{"compound": "InGaZnO4 quenched into the amorphous state at 270 K ps⁻¹", "system": "O atom (bonded to 2 In and 2 Zn; 3.74 Å from the defect) at interstitial H (charge -1; as a hydroxyl; nearest metals Ga at 2.5 Å, Zn at 2.6 Å, Zn at 2.7 Å, In at 2.7 Å and Zn at 2.8 Å)", "method": "r2SCAN", "remark": "not checked against measurements; a learned potential made the glass; it may ionize in a larger cell; metals trap two of the electrons, and in HSE06 such forms are almost never as stable as charge +1; includes a lasting rearrangement of the glass; without the cell's charged background, about 0.2 eV higher per unit of positive charge; with the core hole its sign may differ", "initial-state contribution to the O 1s binding energy shift from the average over O atoms in the defect-free film [eV]": -0.08, "initial-state O 1s core-level binding energy shift relative to the same atom in the defect-free structure [eV]": 0.37}